## R3m InGaZnO<sub>4</sub> with 11.1% of the Ga atoms replaced by Mn (1.4×10²¹ cm⁻³), crystalline, separate Ga and Zn layers, periodic dopants (q = 0), undoped r2SCAN cell, w/o SOC
LAK on r2SCAN geometries results
remark: not checked against measurements; the valence band edge is ill-defined
mean energy of the majority-spin Mn d level in the conduction band (above the valence band edge): 2.50 eV
bottom of the majority-spin Mn d level in the conduction band (above the valence band edge): 2.41 eV
top of the majority-spin Mn d level in the conduction band (above the valence band edge): 2.53 eV
filling of the majority-spin Mn d level in the conduction band: 0.0 %
share on Mn of the majority-spin Mn d level in the conduction band: 62 %